Simulation summary

## La3CuSnSe7 [P63]
PBEsol results
remark: without LO-TO splitting
highest-frequency Γ mode without LO–TO splitting: 256 cm^-1

## K2MgZnF6 [Fm-3m]
r2SCAN results
remark: doubtful
hole effective mass (harmonic mean over directions): 4.832 m₀

## YTeF [P63mc]
PBEsol results
static dielectric constant ε0: 15

## NbReMo2Se8 [Pmm2], biaxial ε∥ = +3%, (010) plane
r²SCAN+rVV10 results
remark: without LO-TO splitting
highest-frequency Γ mode without LO–TO splitting: 312 cm^-1

## cubic double perovskite Ba2BiTaO6
HSE06 results
enthalpy of formation: -2.6 eV/atom

## Zn3Al [Pm-3m]
WC results
N(E) within ~0.4 eV of EF: 0.270 states/eV per atom

## HfNi3 [Pm-3m]
SCAN results
volume per atom: 12 Å3/atom

## CuNiGe3O8 [Cm], -2.25% biaxial strain in the (100) plane, other dimensions held
PET-OMat-S (machine-learned potential) results
E(ε) − E(0): 14.86 meV atom⁻¹
average in-plane stress (σxx + σyy)/2 (tensile > 0): -10.38 GPa